DFT results

According to hybrid DFT (HSE06), a Fe_Y center in cubic yttrium oxide (charge 0, spin 5/2, on the Y site with 6 O at a mean 2.28 Å, about S6 symmetry, nucleus: O with 1 Fe at 2.13 Å and 3 Y at 2.27 to 2.32 Å, 2.13 Å from the atom with the most spin, mean of 6 alike) has an isotropic ¹⁷O hyperfine coupling a of -9.33 MHz, an axial ¹⁷O hyperfine coupling b (A∥ = a + 2b) of -2.39 MHz, a quadrupole coupling eQVzz/h of ¹⁷O of -2.34 MHz, a field-gradient asymmetry η of 0.20, a net spin on the atom (in its Voronoi cell) of 0.105 electrons and a net s spin on the atom (in its PAW sphere) of 0.006 electrons.
At the DD-PBE0 level, fluorine substituting for oxygen in amorphous gallium zinc oxide with Ga:Zn = 5:1 (at an O site originally bonded to Ga at 1.85 Å, Ga at 1.85 Å, Ga at 1.89 Å) (remark: a learned potential made the glass; not checked against measurements; one site in one model; it settled at another place or with other bonds) shows a Fermi level, counted upwards from the conduction band minimum, at which the ion takes two electrons and parts into a neutral O vacancy and a distant ion (charge +1) of -0.68 eV.
According to transition-state theory on PBEsol with r2SCAN+rVV10's prefactor, a single Co adatom on Al(111) with Ge in a quarter of its top layer (remark: not checked against measurements; the adatom is metastable, as it's lower once it enters or rearranges the surface; functionals disagree on its spin; the added element's arrangement is assumed; the prefactor is assumed, and may be tenfold off; only a scale, as the barrier is under 3 kT) has a rate per path of exchange with a surface atom (25 °C) of 4.9e+12 s⁻¹, a rate per path of exchange with a surface atom (100 °C) of 5.1e+12 s⁻¹, a rate per path of exchange with a surface atom (250 °C) of 5.3e+12 s⁻¹ and a rate per path of exchange with a surface atom (400 °C) of 5.5e+12 s⁻¹.
According to r2SCAN + defect scattering theory, an added Ta atom in Al3Ta in I4/mmm (having taken the site of one Al, which it pushed off, D022 structure) (remark: not checked against measurements; only the initial slope, as a whole at.% may add far less; may not be converged with the cell's size; a host atom left its site as it relaxed; spin-orbit coupling would change it) has a residual resistivity in the dilute limit (averaged over directions) of 183 μΩ cm per at.%, a residual resistivity in the dilute limit (along a) of 204 μΩ cm per at.% and a residual resistivity in the dilute limit (along c) of 143 μΩ cm per at.%.
According to PBEsol on r2SCAN geometries, La migration by the vacancy mechanism in TaC in Fm-3m (on Ta's site, paired with a vacancy of Ta) (remark: not checked against measurements) has a solute-vacancy binding energy (positive if they attract) of -0.06 eV.
At the HSE06 on r2SCAN geometries level, an O atom (bonded to 1 In, 1 Ga and 1 Zn; to 1 In, 1 Ga and 2 Zn without the defect; 3.71 Å from the defect) at an O vacancy (charge 0; the missing O was bonded to 1 In, 1 Ga and 2 Zn; nearest metals Zn at 1.6 Å, Zn at 1.6 Å, In at 2.0 Å, Ga at 2.3 Å and Zn at 3.3 Å) in a-In–Ga–Zn–O with cation ratio In:Ga:Zn = 2:1:3 (remark: such values missed their lab check; a learned potential made the glass) shows a quadrupole coupling C_Q of ¹⁷O of 2.92 MHz.
At the hybrid DFT (HSE06) level, interstitial C near the interface of Al2O3 on 4H-SiC(0001) (3.1 Å into the amorphous Al2O3 from interface 1, the Si face, (0001), of 4H-SiC against Al2O3, bonded to 1 Al + 2 O at charge +2, bonded to 4 Al at charge -4) (remark: one site in one model; the defect moves or rebonds away from this site; its depth differs with its charge) shows a net spin moment (charge state -3) of 1 μB, a length of the C atom's shortest bond, to Al (charge state -3) of 1.891 Å, an intrinsic atomic orbital (IAO) charge of the C atom (charge state -3) of -0.98 e and a largest Hirshfeld spin of one atom, on C (charge state -3) of 0.63 μB.
At the hybrid DFT (HSE06) level, the P_In-P_In associate in indium phosphide (charge -1, spin 1/2, about C1 symmetry, nucleus: In with 4 P at 2.56 to 2.57 Å, 4.45 Å from the atom with the most spin) (remark: this charge is never the stable one; the isotropic part lacks core polarization) shows an isotropic ¹¹⁵In hyperfine coupling a of 108 MHz and an axial ¹¹⁵In hyperfine coupling b (A∥ = a + 2b) of 8.96 MHz.
At the rev-vdW-DF2//r2SCAN+rVV10 level, the removal of one surface atom as GeO(g) on dimerized Ge(100)-(2×1) surface with one H per dimer atom, after 6.3 O/nm² are adsorbed (1.28 nm² cell) (remark: not checked against measurements; a rebuilt layer, which a real surface needn't reach; an upper bound) shows a removal energy (at the easiest site found, with any ligands taken from the surface) of 3.30 eV.
According to rev-vdW-DF2//r2SCAN+rVV10, initially bare 4H-SiC(11-20), after adsorbing 18.6 H per nm² (1.07 nm² cell) (remark: a rebuilt layer, which a real surface needn't reach; r2SCAN+rVV10 missed its lab check on level shifts) has a shift of the vacuum level from the unmodified surface (against the potential deep in the slab) of -0.86 eV.
According to r2SCAN+rVV10, a loss peak (mostly the antisymmetric C-H stretch of CH2 bonded to two C) in the infrared difference spectrum (after less before, reacting groups only, field normal to the surface, 20 cm-1 line width) of the step O-H* + O-Si(nPr)Cl2* → (O)2Si(nPr)Cl* + HCl (earlier: Si(nPr)Cl3 binds at O-H and loses Cl as HCl) on amorphous SiO2 surface carrying 4.1 × 10¹⁴ OH/cm² (1.5 nm² cell) (remark: such values missed their lab check in r2SCAN+rVV10; one small patch, and a learned potential made the glass; the product may have lower forms) has a harmonic wavenumber of 3062 cm-1.
According to HSE06 on r2SCAN geometries, a Ga atom (bonded to 4 O; 3.59 Å from the defect) at an O vacancy holding two H (charge 0; as two H on metals; the missing O was bonded to 3 Ga; nearest metals Ga at 1.7 Å, Ga at 2.1 Å, Ga at 2.9 Å, Ga at 3.2 Å and Ga at 3.5 Å) in amorphous form of Ga2O3 (remark: such values missed their lab check; a learned potential made the glass) has a quadrupole coupling C_Q of ⁷¹Ga of -12.6 MHz.
According to RPBE on rescaled PBEsol geometries, the F adatom on the (111) surface of iridium in Fm-3m (unreconstructed, with the B step (close-packed, with a triangular microfacet), on the vicinal (332) surface with terraces 12.5 Å wide, one F per 8.1 Å of step, with F at the step, bonded to 1 Ir of the step's edge) (remark: not checked against measurements) has an energy relative to its best terrace site of -0.54 eV.
According to transition-state theory with Eckart tunneling on PW6B95-D3(BJ)//ωB97X-D3(BJ), gas-phase abstraction from SiBr4 by GeH3 to form SiBr3 and GeH3Br has a log10 of the rate constant in cm³ molecule⁻¹ s⁻¹ (100 °C, high-pressure limit) of -16.9, a log10 of the rate constant in cm³ molecule⁻¹ s⁻¹ (200 °C, high-pressure limit) of -16.1, a log10 of the rate constant in cm³ molecule⁻¹ s⁻¹ (300 °C, high-pressure limit) of -15.6 and a log10 of the rate constant in cm³ molecule⁻¹ s⁻¹ (400 °C, high-pressure limit) of -15.2.
At the r2SCAN on r2SCAN+rVV10 geometries level, the reaction Al-O + HCl → Al-Cl + H-O of one molecule with one Al-O bond in amorphous Al3O3N network (at one 1.76 Å bond picked as typical, with the attacked Al bonded to 2 O and 2 N, and the leaving O to 3 Al at angles of 93° and 137° to the bond) (remark: not checked against measurements; a learned potential made the glass; the search is unsure in glasses with a metal) shows an energy of the molecule beside the bond before it reacts (relative to the free gas and the empty glass) of 3.92 eV.
According to PBEsol ΔSCF on r2SCAN geometries, a Hg_Ga center in gallium phosphide (charge -1, atom: P with 3 Ga at 2.32 Å and 1 Hg at 2.49 Å, 2.5 Å from the defect) (remark: such values missed their lab check, which had only other elements; one k-point can split like atoms by about 0.3 eV) has a core-level P 2p binding-energy shift (relative to the perfect crystal) of -0.57 eV.